DFT results

r2SCAN+rVV10 predicts that C10H4Ba2O9 in C2/c has a distance to the next valence band of 0.09 eV.

r2SCAN+rVV10 predicts that ordered Sr0.5Ca2.5P2 in C2/m has a distance to the next valence band of 0.73 eV.

r2SCAN meta-GGA gives K2PbSc2O6 in C2/m a distance to the next valence band of 0.00 eV.

r2SCAN+rVV10 gives Cs2Na2ZrTe4 in C222 a distance to the next valence band of 0.60 eV.